First-principles data

According to r²SCAN+rVV10, cubic Ge(111) covered by trigonal Nd₂O₂S(0001) has a work of separation of 0.689 J/m2, a shortest interatomic distance across the interface of 3.26 Å and an interface dipole (ID) of -0.304 eV.